Computed values

Calculations on the (112̄0) surface of Ge1 Se1 Sn1 Te1 (R3m) (14.9 Å thick) with vdW-DF-C09 (remark: doubtful: it includes the strain energy of another functional's geometry) yield an E_surf of 0.56 J/m2. Calculations on the (001) surface of FeSiO3 (C2/c) (9.9 Å film) with PET-OMat-S (machine-learned potential) yield an E_surf of 1.23 J/m2. Calculations on the (112̄0) surface of ferroelectric LiNbO₃ (R3c) (10.4 Å thick) with PET-MAD-S 1.6 (machine-learned potential) yield an E_surf of 1.18 J/m2. Calculations on the (111) surface of AuCu3-type LaPd₃ (7.2 Å thick) with GGA-PBE (remark: doubtful: it includes the strain energy of another functional's geometry) yield an E_surf of 1.05 J/m2. With MACE-MPA-0 (machine-learned potential), we obtain for the (001) surface of CrB-type CaSi (Cmcm) (9.7 Å thick) an E_surf of 0.84 J/m2. With PET-OMat-S (machine-learned potential), we obtain for the (0001) surface of Ni3 S2 (R32) (7.0 Å thick) an E_surf of 1.13 J/m2. With PET-OMAD-S (machine-learned potential), we obtain for the (001) surface of As1 Ba1 Pt1 (P2₁3) (10.1 Å thick) an E_surf of 0.74 J/m2. With GGA-PBE, we obtain for the (0001) surface of α-Co (P6₃/mmc) (9.9 Å thick) (remark: doubtful: it includes the strain energy of another functional's geometry) an E_surf of 2.15 J/m2. When Co (β (HCP), P63/mmc) is measured, the mean surface energy is 2.1 J/m². With MACE-MPA-0 (machine-learned potential), we obtain for the (001) surface of TiO2(B) (C2/m) (6.3 Å film) an E_surf of 0.34 J/m2. In experiments on TiO2 (rutile, P42/mnm), the mean surface energy is 2.2 J/m² (surface enthalpy). With GGA-PBEsol, we obtain for the (100) surface of Ge2 Ti1 V1 (Imm2) (6.4 Å thick) an E_surf of 1.83 J/m2. With MACE-MPA-0 (machine-learned potential), we obtain for the (100) surface of Ca4 O1 P2 (I4/mmm) (8.9 Å thick) an E_surf of 0.76 J/m2. Calculations on the (001) surface of rock-salt HfN (Fm3̄m) (9.1 Å thick) with RPBE (remark: doubtful: it includes the strain energy of another functional's geometry) yield an E_surf of 1.44 J/m2.